DFT results

TlWOBr4 [C2/m] | HSE06 (remark: doubtful: it includes the strain energy of another functional's geometry) | enthalpy of formation: -1.0 eV/atom
Ru2MoW [P4/mmm] | GGA-PBEsol | enthalpy of formation: 0.1 eV/atom
AlCa2Sr [P4mm] | LDA | enthalpy of formation: -0.1 eV/atom
Ti3RuCN [Amm2] | HSE06 | enthalpy of formation: -0.8 eV/atom
AgGe2SiP4 [Fmm2] | GGA-PBEsol | enthalpy of formation: 0.0 eV/atom
InMoHfN [P-3m1] | GGA-PBEsol | enthalpy of formation: -0.6 eV/atom
HfNbCSn [P-6m2] | PET-MAD-S 1.6 (machine-learned potential) | enthalpy of formation: -0.7 eV/atom
Ni2TaTi3 [Fmm2] | HSE06 | enthalpy of formation: -0.2 eV/atom
CrGe2 [I4/mmm] | GGA-PBEsol | enthalpy of formation: 0.0 eV/atom
CuIrAg4 [I422] | GGA-PBEsol | enthalpy of formation: 0.4 eV/atom
InPdAu2Cu [P3m1] | r²SCAN (remark: doubtful: this method may have relaxed the cell to another structure than the given one) | enthalpy of formation: -0.1 eV/atom
Pd3CuSc4 [P4/mmm] | HSE06 (remark: doubtful: it includes the strain energy of another functional's geometry) | enthalpy of formation: -0.9 eV/atom
high-temperature barium metasilicate | WC (remark: doubtful: it includes the strain energy of another functional's geometry) | enthalpy of formation: -3.1 eV/atom; vs measured: formation enthalpy -1623.6 kJ/mol (298 K)
zinc metastannate (ZnSnO3) [Amm2] | vdW-DF-cx | enthalpy of formation: -1.4 eV/atom
InAgAu [F-43m] | HSE06 | enthalpy of formation: -0.1 eV/atom
AgGeSb [P213] | r²SCAN | enthalpy of formation: 0.3 eV/atom
Zn2Ru2CaB [P4/mmm] | r²SCAN | enthalpy of formation: -0.3 eV/atom
Sn2Ge3Se6 [C2] | r²SCAN+SOC | enthalpy of formation: -0.2 eV/atom
Ga3Ir2Ti3 [P-62m] | AM05 (remark: doubtful: it includes the strain energy of another functional's geometry) | enthalpy of formation: -0.7 eV/atom
OsCaO4 [I41/a] | r²SCAN (remark: doubtful: two programs disagree under PBEsol) | enthalpy of formation: -1.9 eV/atom
AlV3C2 [P63/mmc] | r²SCAN | enthalpy of formation: -0.7 eV/atom
Zn5Hf [Cmmm] | MACE-MPA-0 (machine-learned potential) | enthalpy of formation: -0.1 eV/atom
La2N [P-3m1] | RPA@r²SCAN | enthalpy of formation: -0.8 eV/atom
HgZnCuBTe4 [I-4] | MS1 (remark: doubtful: it includes the strain energy of another functional's geometry) | enthalpy of formation: -0.1 eV/atom